Compound	Symmetry	Case	Theory	Remark	Result
bare Si<sub>0.5</sub>Ge<sub>0.5</sub>(001)-2×1 surface, epitaxially strained to silicon (−2.0%)	-	reaction PH3(g) → PH2* + H* (dissociative adsorption) at the two atoms of one dimer (bare Si and bare Si), surface supercell of 2.36 nm²	r2SCAN+rVV10	one random arrangement of the alloy	d(P-Si) of the new bond, product 2.27 Å; d(H-Si) of the new bond, product 1.49 Å
Si	-	substitutional N next to substitutional Al, charge -1, spin 1/2, about Cs symmetry, nucleus: N with 2 Si at 1.79 Å and 1 Al at 1.95 Å, part of the defect, 3.03 Å from the atom with the most spin	DD-PBE0 on HSE06 geometries	-	¹⁴N isotropic hyperfine coupling constant 37.3 MHz; ¹⁴N anisotropic hyperfine constant b (A∥ = a + 2b) 2.68 MHz; ¹⁴N NQCC -1.91 MHz; net unpaired spin inside the atomic Voronoi polyhedron 0.081 electrons
CHCCHCC* dissociation into CHCC* and CHC* on the Al/Co-terminated CoAl(110) surface	-	-	optB88-vdW//rev-vdW-DF2	the same calculation in rev-vdW-DF2 missed its lab check	transition-state energy relative to the adsorbed reactant 1.63 eV
fcc Ir(111) / 4 atomic planes of Mo2N (fcc metal with ordered N in half of its octahedral holes)(001) / fcc Ir(111) junction	-	written from the bottom layer up, lattice-matched with 17:6:17 surface cells, strains up to 2.1%, close-packed rows misoriented by 4° at the lower interface and 4° at the upper, upper lead in the same crystal orientation as the lower	r²SCAN	an idealized interface; a layer is distorted or partly rebuilt; a lower structure may exist	lower iridium net Bader charge per unit area -4.2 e/nm²; net sheet charge density of the Mo<sub>2</sub>N (Bader partitioning) 8.2 e/nm²; net Bader charge per unit area of the upper Ir -4.0 e/nm²
coherently strained Pd on V(110)	-	-	r2SCAN+rVV10	this method missed its lab check on wetting; the program warned about an electronic state; the slab's magnetism may be an artefact; this method wrongly makes the bulk metal magnetic	layer 1 addition energy per atom, relative to the equilibrium bulk metal (negative: wets) -0.91 eV; difference in surface energy between the 1 ML-covered and clean substrate, film atoms referenced to the bulk metal -2.32 J/m^2
reaction CH<sub>3</sub>C(CH<sub>2</sub>)C(C)CH<sub>2</sub>* + O* → CH<sub>2</sub>C(C)C(CH<sub>2</sub>)CH<sub>2</sub>* + OH* on the Ru(10-15) surface	-	-	rev-vdW-DF2	not checked against measurements	Δ<sub>r</sub>E for separately adsorbed species 0.34 eV
alpha-quartz SiO<sub>2</sub>	-	substitutional C impurity at the O site next to a substitutional C impurity at the O site, charge +1, spin 1/2, about C1 symmetry, nucleus: O with 2 Si at 1.59 to 1.62 Å, 3.78 Å from the atom with the most spin	r2SCAN on HSE06 geometries	this charge is never the stable one	¹⁷O quadrupolar coupling constant C<sub>Q</sub> -5.10 MHz; net unpaired spin inside the atomic Voronoi polyhedron 0.013 electrons
GaSb	-	substitutional Mg impurity at the Ga site, defect charge -1, concentration 1e20 cm⁻³, carrier-phonon scattering not included	r2SCAN + T-matrix and Boltzmann transport	this method missed its lab check on dopants that give free carriers; the defect's scattering is probably a little low	κ<sub>lat</sub> at 300 K with boundary scattering (L = 20 nm) 3.89 W/(m·K); κ<sub>lat</sub> at 300 K with boundary scattering (L = 100 nm) 8.07 W/(m·K); κ<sub>lat</sub> at 300 K with boundary scattering (L = 1000 nm) 15.1 W/(m·K)
wurtzite GaN with In on 8.33% of the cation sites	-	(0001) film at +2% biaxial strain, one quasi-random Ga44In4N48 cell, single domain	r2SCAN+rVV10	not checked against measurements	e33 1.09 C/m2; e31 -0.27 C/m2; e15 -0.22 C/m2; substrate-clamped piezoelectric coefficient (e<sub>31</sub>,f) -0.56 C/m2
the reaction SiH3F* → SiH2F* + H* on Si-terminated tetragonal MoSi2(112)	-	-	r2SCAN+rVV10//rev-vdW-DF2	not checked against measurements	Δ<sub>r</sub>E for separately adsorbed species -1.18 eV
Mo(NH<sub>3</sub>)Cl* decomposition to Mo(NH<sub>2</sub>)Cl* + H* over Mo/N-terminated β-Mo<sub>2</sub>N(001)	-	-	harmonic transition-state theory on rev-vdW-DF2	this method missed its lab check on barriers	log10(k<sub>f</sub>/s⁻¹) at 200 °C 6.0; log10(k<sub>f</sub>/s⁻¹) at 300 °C 6.9; log10(k<sub>f</sub>/s⁻¹) at 400 °C 7.6
zinc-blende BN	-	substitutional W impurity at the B site, charge state +1, 2 unpaired electrons, free-carrier scattering neglected, defect concentration 1 × 10²⁰ cm⁻³	HSE06 (partly with r2SCAN force constants) + T-matrix and Boltzmann transport	the same calculation in r2SCAN missed its lab check on dopants that give free carriers; the defect's scattering is probably a little low; leaves out scattering by the defect's spin or reorientation; from a small supercell, whose images affect the defect strongly	κ<sub>lat</sub> at 300 K with the defect modeled as a pure force-constant perturbation 375 W/(m·K)
gas-phase dissociative electron attachment e⁻ + BMe2(SiCl3) → BMe2 + SiCl3⁻	-	-	CCSD(T)//ωB97X-D3(BJ)	not checked against measurements	reaction threshold energy from thermochemistry at 0 K 0.96 eV
free-standing (101) slab of tetragonal (P42/nmc) HfO<sub>2</sub> with 6 cation layers	-	3.6 × 3.6 × 5.2 Å cell setting, bare surfaces, 1 Hf replaced by Ca in the topmost cation layer and 1 O removed from the slab per 45 Å² cell	r2SCAN on r2SCAN+rVV10 geometries	not checked against measurements; includes the doped film's leaving its phase	solution energy (taking up rock-salt CaO and giving off monoclinic HfO2) -2.622 eV per Ca; change in vacuum-level discontinuity on dopant incorporation (surface near the dopants minus remote surface) 1.62 eV
a-InGaZnO<sub>4</sub>	-	O atom (bonded to 1 In and 3 Zn; 3.18 Å from the defect) at interstitial H (charge +1; as a hydroxyl; nearest metals Zn at 2.3 Å, Ga at 2.4 Å, Zn at 2.8 Å, In at 3.0 Å and Ga at 3.1 Å)	r²SCAN	not checked against measurements; a learned potential made the glass; the structure isn't a minimum in HSE06; includes a lasting rearrangement of the glass; without the cell's charged background, about 0.2 eV higher per unit of positive charge; with the core hole its sign may differ	O 1s binding energy shift without final-state effects, relative to the O average in the defect-free film 0.32 eV; initial-state ΔBE(O 1s) vs. the same atom without the defect 0.17 eV
amorphous HfO<sub>2</sub> surface bearing 6.7 OH groups per nm²	-	tricarbonyl(trimethylenemethane)ruthenium adsorbed on a full inhibitor layer of aniline (bound by aniline + OH* → C6H6N* + H2O; 4.2 per nm²), supercell area of 1.19 nm²	r2SCAN+rVV10	not checked against measurements; one patch of a glass that a learned potential made	non-dissociative adsorption energy (negative if bound) -0.49 eV
NiAl(110) with 1.1 F per nm² on its terrace	-	etch step *AlF2 + *F → AlF3(g) (the Al is an adatom, and takes F from the terrace), cell area 0.92 nm²	r2SCAN+rVV10	-	Al-F separation at the saddle point (bond formed in the reaction) 2.56 Å; ν<sub>imag</sub> of the transition state (lower bound) 109 cm-1
4H-SiC(0001), otherwise H-terminated	-	reaction NH2* → NH2(g) (desorption of a radical) at a surface Si atom, co-adsorbed H on an adjacent Si, slab supercell with 0.98 nm² surface area per side	rev-vdW-DF2//r2SCAN+rVV10	not checked against measurements	E<sub>des</sub> 4.64 eV
free-standing (001) slab of tetragonal (P42/nmc) Hf<sub>0.5</sub>Zr<sub>0.5</sub>O<sub>2</sub> with 6 cation layers	-	hkl relative to a 3.6 Å × 3.6 Å × 5.2 Å cell, alternating Hf and Zr cation planes, each surface covered with 1 HF per 26 Å² cell	PBEsol on r2SCAN+rVV10 geometries	not checked against measurements; the film left that phase as it relaxed, and what it became depends on the search	surface excess energy per unit area relative to the parent crystal and gaseous HF at 0 K, averaged over both sides -0.097 J/m^2; E − E<sub>ref</sub> (ref.: bulk monoclinic P21/c with isolated HF at 0 K) 80.8 meV per cation; energy of adsorption on the initially bare film, per HF (negative when energetically favoured) -2.387 eV
H_i in a-In-Ga-Zn-O (In:Ga:Zn = 4:1:1)	-	S3 (174-atom structural model)	HSE06 (relaxed in HSE06)	a learned potential made the glass; not checked against measurements; the RPA puts such levels lower in energy	(+1/-1) transition level below the conduction band minimum (most stable site for each charge state, hydride only for charge -1) -0.93 eV; E<sub>C</sub> − ε(+1/-1) with each charge state at its lowest-energy site -0.77 eV
ferroelectric orthorhombic ZrO<sub>2</sub>	-	substitutional Mo impurity at the Zr site	DD-RSH-CAM	less sure for a partly filled d or f shell; the carriers may be the host's own; a charge may not be stable	(2-/4-) charge transition level above the VBM 5.96 eV; (2-/4-) charge transition level below the CBM 0.51 eV
the aqueous cleavage of the In-N bond of In(OH)2(H2O)-NHIn(OH)2(H2O) (a cluster model of InN) by HF	-	3 further explicit waters, etchant at 1 mol/L, a path on which the metal first binds the new group	ωB97M-V/SMD//B3LYP-D4	this method missed its lab check; includes the metal's uptake of water; the metal may hold too few waters; forms with a further bridge, which can be much lower, were left out	reactant-complex free energy at 25 °C, referenced to the free reactants -52.4 kJ mol⁻¹; relative Gibbs energy of TS1 (In-F formation, 25 °C, separated reactants taken as zero) -35.0 kJ mol⁻¹; Gibbs free energy of the intermediate (bond intact, new non-water ligand on the metal) relative to the separated reactants at 25 °C -65.5 kJ mol⁻¹; Gibbs free energy of TS2 (In–N bond cleavage with H transfer) relative to the separated reactants at 25 °C 12.2 kJ mol⁻¹; G<sub>rel</sub> of the product complex (25 °C, reference: infinitely separated reactants) -59.1 kJ mol⁻¹
SiO<sub>2</sub>/4H-SiC(11-20) interface	-	Si atom (bonded to 3 C at 1.86 to 1.99 Å; 1.8 Å from the defect's centre; 2.4 Å into the 4H-SiC from the interface) at a C vacancy (charge 0; 3.8 Å into the 4H-SiC from the interface) in a stack	PBEsol ΔSCF on HSE06 geometries	atoms' shifts narrowly missed their lab check; one small model of the interface; the frozen core made Si's shifts 12% too large in test molecules	Si 2p CLS vs. the same atom with the defect absent -0.41 eV; ΔE<sub>B</sub>^initial(Si 2p) vs. the same atom without the defect 0.13 eV; final-state component of the Si 2p CLS vs. the same atom in the defect-free cell -0.54 eV
initially clean Cu(111) after adsorption of 1.5 F atoms per nm²	-	cell area 0.66 nm²	r2SCAN+rVV10	-	average Bader charge, before surface modification, on surface Cu atoms that receive 1 added F -0.03 e; mean atoms-in-molecules (AIM) Bader charge after the modification for surface Cu having 1 added F in its coordination shell 0.19 e; mean Cu–Cu back-bond length before modification, for back bonds that stay intact, surface Cu bonded to 1 of the added F 2.513 Å; average length of the unbroken Cu–Cu back bonds after surface modification, for surface Cu atoms with 1 added F attached 2.541 Å
beta-LiAl	-	r2SCAN-optimized geometry	HSE06 + Boltzmann transport with a constant mean free path	the same calculation in r2SCAN missed its lab check; the mean Hall coefficient's sign depends on the scattering that is assumed	n<sub>H</sub>(295 K) from the magnitude of the mean Hall coefficient 5.19 ×10²² cm⁻³; Hall mobility at 295 K divided by the mean free path in nm 0.233 cm²/Vs
P substituting for Si at the (011) twin boundary in MnP-type NiSi	-	1.51 solute atoms per nm²	GGA-PBEsol	not checked against measurements	most-stable-site segregation energy, bulk NiSi same-site reference, negative when bound -0.10 eV
the reaction N2H4* → NH2NH* + H* on Mo(110) precovered with 1.1 PhEt per nm²	-	1.75 nm² cell, PhEt: ethylbenzene	r2SCAN+rVV10//rev-vdW-DF2	the same calculation in rev-vdW-DF2 missed its lab check on clean surfaces' barriers; any barrier to entering the layer is left out	transition-state energy relative to the gas-phase reactant -1.16 eV
gas-phase reaction CoCp(CO)2 + HF → CoF(CO)2 + CpH	-	-	transition-state theory on r2SCAN-D4//PBE0-D3(BJ)	not checked against measurements; the saddle lies below the separated products; a ground state's spin is unsure; the products need a change of spin; the barrier from the reactants' complex may be much higher	log10(k<sub>obs</sub>/s⁻¹) under pseudo-first-order conditions, 100 Pa co-reactant, 200 °C -10.9; log10(k<sub>obs</sub>/s⁻¹) under pseudo-first-order conditions, 100 Pa co-reactant, 300 °C -8.5; log10(k<sub>obs</sub>/s⁻¹) under pseudo-first-order conditions, 100 Pa co-reactant, 400 °C -6.8
gas-phase dissociative ionization e⁻ + MoCl5(NHtBu) → MoCl4(NHtBu)⁺ + Cl + 2 e⁻	-	-	r2SCAN-D4//ωB97X-D3(BJ)	not checked against measurements; the neutral has a lower form	reaction threshold energy from thermochemistry at 0 K 9.67 eV
bare Ir(111)	-	C atom (bonded to H, 2 C and Co; one of 5 alike) of intact adsorbed CoCp2, coverage 0.98 per nm²	r2SCAN on r2SCAN+rVV10 geometries	partly dissociated, with a bond stretched by over 18%	Q<sub>Bader</sub> of C (ground state) -0.11 e; Bader charge on C in the core-hole state, including the charge of the hole -1.21 e; adsorbate's uptake of Bader electrons in response to core ionisation (overstates the charge transfer) 0.91; initial-state C 1s CLS range over like atoms (max − min) 0.39 eV
Ir2ZnB2	I4/mmm, No. 139	at the r2SCAN equilibrium geometry	LAK + Boltzmann transport with a constant mean free path	the same calculation in r2SCAN missed its lab check; so anisotropic that a polycrystal's value can lie far from the mean	ordinary Hall coefficient R<sub>0</sub> at 295 K in a weak field parallel to a (negative for electron-like carriers) 22.3 ×10⁻¹⁰ m³/C; low-field ordinary Hall coeff. (295 K, B ∥ c, n-type negative) -6.37 ×10⁻¹⁰ m³/C; low-field ordinary Hall constant at 295 K, averaged over field directions (positive if hole-like) 12.8 ×10⁻¹⁰ m³/C
rocksalt MgO with 4 Mg replaced by Be in a supercell of 16 formula units	-	lowest arrangement found, stress-free, space group Pmn21, pseudocubic axes a ≤ b ≤ c	PBEsol on r2SCAN+rVV10 geometries	not checked against measurements	mean Born dynamical charge of beryllium in the a direction 1.76 e; average Born dynamical charge of Be along b 1.76 e; site-averaged BEC of Be along c 1.77 e; mean Born dynamical charge of magnesium in the a direction 1.97 e; average Born dynamical charge of Mg along b 1.97 e; site-averaged BEC of Mg along c 1.97 e